Simulation summary

* La4Pt2CuAg5 in Fmm2: HISS calculated band gap 0.00 eV
* Y4ZrNbZn6 in C2/m: DFT-PBEsol ΔHf -0.20 eV atom⁻¹
* SrPbAlTaO6 in F-43m: WC volume 11.9 Å³ per atom
* MgY3O in Pmmm: DFT-r2SCAN volume 23.3 Å³ per atom
* Cd4Zn2S3Se3 in P3m1: DFT-r2SCAN (remark: without LO-TO splitting) highest-frequency Γ mode without LO–TO splitting 321 cm⁻¹
* Cu₃Sn in P6₃/mmc: PET-MAD-S 1.6 (machine-learned potential) (remark: without LO-TO splitting) highest-frequency Γ mode without LO–TO splitting 218 cm⁻¹
* SrLu₂O₄ in Fd3̄m: DFT-PBEsol (remark: without LO-TO splitting) highest-frequency Γ mode without LO–TO splitting 580 cm⁻¹
* Hf₂ZrS₆ in Cm: DFT-r2SCAN ΔHf -1.77 eV atom⁻¹
* Ru₂Ge₃ in P4̄c2, (001) biaxial strain, ε∥ = +3%, ε⊥ = 0: DFT-r2SCAN mean nearest-neighbor separation 2.462 Å, smallest first-neighbour distance of ruthenium 2.436 Å, maximum first-shell bond length around ruthenium 2.745 Å
* LaZrGe in Fmmm: r²SCAN+SOC mean density of states in a window of roughly ±0.4 eV centred on EF 1.197 states/eV per atom
* MgLaSn in I4/mmm: DFT-HSE06 (remark: doubtful: the average over energy may be far from the value at the Fermi level itself, and can even change the other way) mean density of states in a window of roughly ±0.2 eV centred on EF 0.421 states/eV per atom
* Li₅PS in P4/mmm, +1.6% uniaxial strain parallel to [001]: r²SCAN+D3(BJ)-ATM static relative permittivity 13.7